According to r2SCAN+rVV10, RbAgPu₂S₄ (Cmcm, No. 63) has an electron density-of-states effective mass of 3.7 m₀, an effective density of states for electrons at T = 300 K of 1.8e+20 per cm³, an energy separation to the next conduction band of the same spin of 0.00 eV, an energy separation to the opposite-spin conduction band minimum of 0.95 eV, a hole eff. mass of 0.64 m₀ and an effective hole mass for density of states calculations of 0.36 m₀. According to r²SCAN, GdTmAg₂O₄ (P3̄m1, No. 164) has an electron density-of-states effective mass of 0.65 m₀, an effective density of states for electrons at T = 300 K of 1.3e+19 per cm³, an energy separation to the next conduction band of the same spin of 0.75 eV, a hole eff. mass of 2.6 m₀, an effective hole mass for density of states calculations of 12 m₀ and a hole effective density of states (Nv) at 300 K of 1e+21 per cm³.